Calculated properties

At the RPBE//rev-vdW-DF2 level, the decomposition of surface-bound CH3CH2I to surface-bound CH2CH2I and hydrogen adatom on Mo(110) (remark: the path may rise further; only an estimate, as no saddle converged; further bonds break past the saddle; the top lies below the separated reactants or products) shows a forward barrier Ea,fwd, referenced to the adsorbed reactant of 0.19 eV and an ETS relative to the gas-phase reactant of -0.37 eV.

At the RPBE//rev-vdW-DF2 level, the reaction RuCp(CO)* → Ru(CO)* + (Cp)* on Ru(0001) (remark: close to its periodic image, so may depend on the cell's size; DFT didn't follow the whole path) shows a forward barrier Ea,fwd, referenced to the adsorbed reactant of 1.39 eV.